Computed values

compound  symmetry  theory  calculated energy gap [eV]
Ta2TiCO2  Pm, #6  r2SCAN  0.0